DFT results

An O atom (bonded to 1 In, 1 Ga and 2 Zn; 2.99 Å from the defect) at an O vacancy (charge +2; the missing O was bonded to 2 In and 2 Zn; nearest metals Zn at 1.6 Å, Zn at 1.9 Å, In at 2.5 Å, In at 2.6 Å and Ga at 3.0 Å) in InGaZnO₄ quenched into the amorphous state at 270 K ps⁻¹ was studied in DFT-r2SCAN (remark: such values missed their lab check; a learned potential made the glass; includes a lasting rearrangement of the glass), where its ¹⁷O quadrupole coupling constant (C_Q) equals -3.08 MHz and its asymmetry parameter η of the electric field gradient tensor equals 0.89.